Computed values

Within GGA-PBEsol, the NaCeZr₂N₄ (011̄8) surface (R3̄m, no. 166) is found to have a surface energy γ of 1.0 J/m^2.

The (11-20) surface of Ba4CuZn3Si19 (R3c) was studied in r²SCAN, where its surface energy γ equals 0.9 J/m^2.

The (11-20) surface of Mn2Os3Si (P-62m) was studied in r²SCAN, where its surface energy γ equals 2.2 J/m^2.

the Na₃Ba₂Th₃F₁₈ (2 1 1) surface (Im3̄m, no. 229) was studied in r2SCAN+rVV10, where its surface energy γ equals 0.8 J/m^2.

the Ba₂MgO₃ (1 1 2) surface (Immm, no. 71) was studied in r²SCAN, where its surface energy γ equals 0.4 J/m^2.

the BaIrTe₂ (0 0 1) surface (P4/nmm, no. 129) was studied in GGA-PBEsol, where its surface energy γ equals 0.1 J/m^2.

Within r2SCAN+rVV10, the (331) surface of Os2WAl (Fm-3m) is found to have a surface energy γ of 2.8 J/m^2.

the PtTcP₈F₂₄ (1 1 1) surface (P4̄3m, no. 215) was studied in r2SCAN+rVV10 (remark: perhaps lowered by a distortion), where its surface energy γ equals 0.1 J/m^2.

Within r2SCAN+rVV10, the (11-20) surface of S (P3221) is found to have a surface energy γ of 0.1 J/m^2.

the Nb₆O (0 0 1) surface (C2/m, no. 12) was studied in GGA-PBEsol, where its surface energy γ equals 2.2 J/m^2.

Within r²SCAN, the B2 NiGa (2 2 1) surface (Pm3̄m, no. 221) (spin polarization neglected) is found to have a surface energy γ of 1.4 J/m^2.

the TiW₄C₅ (101̄4) surface (R3̄m, no. 166) was studied in r²SCAN, where its surface energy γ equals 3.5 J/m^2.